Calculated properties

wurtzite aluminum nitride, substitutional Bi on the Al site
functional: HSE06
distance between Bi and its nearest neighbor N in the +2 charge state: 2.06 angstrom
displacement of Bi from the lattice site in charge state +2: 0.01 angstrom
distance between Bi and its nearest neighbor N in the +1 charge state: 2.16 angstrom
displacement of Bi from the lattice site in charge state +1: 0.01 angstrom
distance between Bi and its nearest neighbor N in the 0 charge state: 2.22 angstrom
displacement of Bi from the lattice site in charge state 0: 0.07 angstrom

ordered Ga0.125Al0.875N (space group Cm), Bi_Ga defect, an ordered alloy
functional: r²SCAN
distance between Bi and its nearest neighbor N in the +2 charge state: 2.09 angstrom
displacement of Bi from the lattice site in charge state +2: 0.02 angstrom
distance between Bi and its nearest neighbor N in the +1 charge state: 2.18 angstrom
displacement of Bi from the lattice site in charge state +1: 0.02 angstrom
distance between Bi and its nearest neighbor N in the 0 charge state: 2.23 angstrom
displacement of Bi from the lattice site in charge state 0: 0.08 angstrom